At the PBE+SOC level, cubic SnBaO3 in Pm-3m (-1.5% [001] uniaxial strain) (remark: doubtful) shows an orientationally averaged effective hole mass (harmonic average) of 0.975 m_0.
At the GFN1-xTB (tight binding) level, HfSi5N8 in R-3m shows an orientationally averaged effective hole mass (harmonic average) of 1.025 m_0, an isotropic shear modulus μ (Hill approximation) of 153.5 GPa, a VRH-averaged elastic modulus E of 374.6 GPa, an elastic constant C11 of 435.4 GPa and an elastic constant C12 of 94.66 GPa.
At the PBEsol level, Zr3GeO8 in I-42m shows an orientationally averaged effective hole mass (harmonic average) of 1.892 m_0.
At the AM05 level, Al2BiLaO6 in R32 shows an orientationally averaged effective hole mass (harmonic average) of 1.851 m_0.
According to LDA, GaAlAs2 in Cm has an orientationally averaged effective hole mass (harmonic average) of 0.140 m_0.
According to PBE, ordered Zn0.5Cd0.5SnO3 in R3 has an orientationally averaged effective hole mass (harmonic average) of 2.737 m_0.
According to PBE, PbTi2SnO6 in P4/mmm has an orientationally averaged effective hole mass (harmonic average) of 0.417 m_0.
At the PBEsol level, Ti2ZrPb3O9 in P4mm (+2% biaxial strain parallel to (001)) shows an orientationally averaged effective hole mass (harmonic average) of 0.531 m_0, an E_strain of 5.869 meV/atom and an average in-plane normal stress (+ tensile, − compressive) of 3.841 GPa.